First-principles data

Formula & System & Theory & Remark & Log10 of the rate of crossing the barrier in s⁻¹ (from the gas at 1 Torr, per free site, 200 °C) & Log10 of the rate of crossing the barrier in s⁻¹ (from the gas at 1 Torr, per free site, 300 °C) & Log10 of the rate of crossing the barrier in s⁻¹ (from the gas at 1 Torr, per free site, 400 °C) & Log10 of the rate constant of crossing the barrier in s⁻¹ (from the adsorbed state, 100 °C) & Log10 of the rate constant of crossing the barrier in s⁻¹ (from the adsorbed state, 200 °C) & Log10 of the rate constant of crossing the barrier in s⁻¹ (from the adsorbed state, 300 °C) \\
\hline
(101) face of α-cristobalite (SiO$_2$) bearing 4.9 single silanols (≡Si–OH) per square nanometre & reaction O-Si(OEt)3* + N2H4 → O-Si(OEt)2(NHNH2)* + EtOH (co-reactant's ligand exchange; following O-H* + Si(OEt)4 → O-Si(OEt)3* + EtOH; the grafted Si is bonded to one O of the surface), in-plane supercell area of 1.63 nm² & transition-state theory on r²SCAN+rVV10 & this method missed its lab check on barriers; a higher saddle may lie on the way; the products lie above the transition state & -3.7 & -3.0 & -2.4 & -5.1 & -1.7 & 0.6 \\